DFT results

Crystal & Case & Method & Remark & Result \\
\hline
N on O's site near the interface of Al2O3 on Al0.25Ga0.75N(0001) & 4.7 Å into the amorphous Al2O3 from interface 1, the Ga face, (0001), of Al0.25Ga0.75N against Al2O3, at a site bonded to 3 Al & HSE06 & one site in one model; a metastable level; includes a wider rearrangement of the stack; this method missed its lab check; includes rebonding & optical (vertical) defect level for charge +2 → +1, referenced to the valence band edge of Al0.25Ga0.75N 3.30 eV; lattice relaxation energy following the vertical +2 → +1 transition 1.86 eV; ΔQ between the relaxed geometries of charge states +2 and +1 10.5 amu^½ Å \\
amorphous indium zinc oxide with an atomic In:Zn ratio of 5:1 & O atom (bonded to 3 In and 1 Zn; 3.03 Å from the defect) at an O vacancy holding one H (charge +1; as H on metal; the missing O was bonded to 3 In; nearest metals In at 1.9 Å, In at 2.0 Å, In at 2.1 Å, In at 3.6 Å and In at 3.7 Å) & LAK on r²SCAN geometries & such values missed their lab check; a learned potential made the glass & ¹⁷O quadrupole coupling C_Q (eQV_zz/h) 1.30 MHz \\
reaction Mo((CH3)3CN)2(N(CH3)2)2* → Mo(CH3C(CH2)(CH3)N)((CH3)3CN)(N(CH3)2)2* + H* on Mo/Si-terminated tetragonal MoSi2(110) & - & r²SCAN+rVV10//rev-vdW-DF2 & this method puts whole depositions too far uphill & reaction energy at infinite separation of the adsorbed species -0.09 eV \\
AlN in the flat-layer P6_3/mmc-type hexagonal structure (planarity imposed), with Mg on 8.33% and Ti on 8.33% of cation sites & epitaxially strained to the (0001) plane of the wurtzite phase at +1% biaxial strain, single Al40Mg4Ti4N48 SQS & HSE06 on r²SCAN+rVV10 geometries & this method missed its lab check & calculated band gap Eg (counting any defect levels) 2.22 eV \\
cyclo[CH(SiI)CHCHCHCH]* → cyclo[CH(Si)CHCHCHCH]* + I* on the Si-terminated ZrSi2(021) surface (axes c < a < b) & - & optB88-vdW//rev-vdW-DF2 & not checked against measurements & reaction energy at infinite separation of the adsorbed species -0.88 eV \\
TiO2(001) (anatase, hydroxylated, terminal OH at 4.7 nm⁻²) & surface Ti atom (bonded to 6 O; 1.5 Å below the adsorbate-free surface's top heavy atom) beside intact adsorbed BuPO3H2, adsorbed at a surface density of 0.78 × 10¹⁴ per cm² & r²SCAN ΔSCF on r²SCAN+rVV10 geometries & its lab check passed, but had no case like this; the real surface's full reconstruction is left out; its calibration, in a metal, may not carry over; less sure for a transition metal in a compound & binding energy Eb of the titanium 2p3/2 level with respect to the vacuum level of the surface without adsorbates (calibrated to one measured line) 463.06 eV \\
reaction RhCp(CO)2* → Rh(CO)2* + (Cp)* on Rh(111) precovered with 5.7 CO per nm² & slab cell with a surface area of 1.57 nm² & harmonic transition-state theory on RPBE//rev-vdW-DF2 & DFT didn't follow the whole path; may be too fast, as any rise to the separated fragments isn't counted & log10(kf/s⁻¹) at 200 °C 3.6; log10(kf/s⁻¹) at 300 °C 5.2; log10(kf/s⁻¹) at 400 °C 6.4; log₁₀ of the reaction probability per gas-surface collision at 300 °C, without blocking by the layer -4.4 \\
m-HfO2(-111) + 0.8 HF nm⁻² (added to the bare surface) & recoil ejection of Hf from the surface, kick along the outward normal to the Hf atom, which has 6 Hf-O and 1 Hf-F bonds to the surface and lies 1.71 Å below the highest atom, 1.31 nm² cell at 0 K, one trajectory after a recoil of 25.3 eV, the departing fragment being the kicked atoms with any ligands that hung on them, less any that have broken away & r²SCAN molecular dynamics & - & local magnetic moment of the ejected fragment (atomic spheres) at 10.3 fs 0.00 Bohr magnetons; local magnetic moment of the ejected fragment (atomic spheres) at 20.8 fs 0.00 Bohr magnetons; local magnetic moment of the ejected fragment (atomic spheres) at 32.8 fs 0.00 Bohr magnetons; local magnetic moment of the ejected fragment (atomic spheres) at 44.8 fs 0.00 Bohr magnetons; local magnetic moment of the ejected fragment (atomic spheres) at 61.3 fs 0.00 Bohr magnetons; local magnetic moment of the ejected fragment (atomic spheres) at 81.92 fs 0.00 Bohr magnetons \\